Calculated properties

- Sr2HfPbO6 [Fm-3m, No. 225], at 3 GPa: r2SCAN (remark: doubtful) electron effective mass 0.35 m₀
- BaTiS3 [R3m, No. 160]: SCAN electron effective mass 0.57 m₀
- Cd6S3Se2Te [Cm, No. 8], -1% uniaxial strain along [001]: PBEsol (remark: doubtful: the differences between the cells may be largely numerical noise or rounding) electron effective mass 0.08 m₀
- KMgLaMoO6 [F-43m, No. 216]: LDA electron effective mass 1.00 m₀